According to r²SCAN-D4/SMD//B3LYP-D4, the wet-chemical oxidation of the In-P bond in InP (In(OH)2(H2O)-PH2 cluster) by aqueous H2O2 containing H3O⁺ (3 further explicit waters, etchant at 1 mol/L, its parts already together, multistep oxidation) (remark: this method missed its lab check; the change with temperature is unreliable; the metal has fewer neighbors than in many solids, so may react far more easily than its film; the metal may hold too few waters; ωB97M-V's barriers on metals are below measured ones) has a base-10 logarithm of the per-bond Eyring rate in s⁻¹ at 80 °C and a pre-associated etchant concentration of 1 mol L⁻¹ of 4.1.